Computed values

Compound; Theory; Largest g_33 over all crystal orientations [mV m/N]; Maximum electromechanical coupling coefficient k_t² [%]; max. thickness-shear k² [%]; Largest ratio of the squared effective piezoelectric coefficient e31,f to the absolute permittivity [GPa]
fresnoite-type Rb2V3O8; r2SCAN+U, with HSE06's ε∞; 200.2; 4.9; 10.5; 0.9